Nb2CSe2 (#166) by RPA@r2SCAN → energy of formation -0.89 eV per atom